r2SCAN run on EuAl2Si2O8 in P-3c1 finished: E_f = -3.2 eV atom⁻¹
r2SCAN+rVV10 run on C₁₀H₁₁NO₂S in P1̄, No. 2 finished: E_f = -0.2 eV atom⁻¹
r2SCAN run on Mg₂PaPuO₈ in Cmmm, No. 65 finished: E_f = -3.0 eV atom⁻¹
r2SCAN+rVV10 run on LaYH₂I₄ in P6̄m2, No. 187 finished: E_f = -1.4 eV atom⁻¹
r2SCAN run on LaBTeO₅ in Pbca, No. 61 finished: E_f = -2.5 eV atom⁻¹
r2SCAN run on Rb3In(OH)6 in R-3c finished: E_f = -1.4 eV atom⁻¹
r2SCAN run on Cr₂Rh₆Pt in C2/m, No. 12 finished: E_f = -0.1 eV atom⁻¹
r2SCAN run on Sc₇Cu₂Te₂ in Imm2, No. 44 finished: E_f = -0.6 eV atom⁻¹
r2SCAN run on RbCoNbSe₃ in P2₁/m, No. 11 finished: E_f = -1.0 eV atom⁻¹
r2SCAN+rVV10 run on NaCaNpBr₆ in P3̄1c, No. 163 finished: E_f = -2.0 eV atom⁻¹
r2SCAN+U run on VP₄O₁₂ in C2/m, No. 12 finished: E_f = -2.3 eV atom⁻¹
r2SCAN run on Fe3Ni2 in R-3m finished: E_f = 0.0 eV atom⁻¹
r2SCAN+rVV10 run on Rb2YPuS4 in P2/m finished: E_f = -2.1 eV atom⁻¹
r2SCAN run on Ni₃Rh₂ in Immm, No. 71 finished: E_f = 0.0 eV atom⁻¹
r2SCAN run on LaPtGe2 in Cmcm finished: E_f = -1.0 eV atom⁻¹
r2SCAN run on Y3TaO7 in P1 finished: E_f = -3.6 eV atom⁻¹
r2SCAN run on BiMg₂O₂(PO₄) in Pnma, No. 62 finished: E_f = -2.5 eV atom⁻¹
r2SCAN+rVV10 run on Fr₃RhCl₆ in C2/m, No. 12 finished: E_f = -1.8 eV atom⁻¹
r2SCAN+rVV10 run on AuGaBr₅ in C2/c, No. 15 finished: E_f = -0.5 eV atom⁻¹
r2SCAN run on Li₂Ba₃PaO₆ in P3̄m1, No. 164 finished: E_f = -2.9 eV atom⁻¹
r2SCAN run on RuRh₂Zn in P4/mmm, No. 123 finished: E_f = -0.2 eV atom⁻¹
r2SCAN run on Ba₂Pd₄In₃Sb in P4̄m2, No. 115 finished: E_f = -0.7 eV atom⁻¹
r2SCAN run on Y3RuRh2 in Cmmm finished: E_f = -0.7 eV atom⁻¹
r2SCAN run on CaPd₂Al₁₀ in Cmcm, No. 63 finished: E_f = -0.4 eV atom⁻¹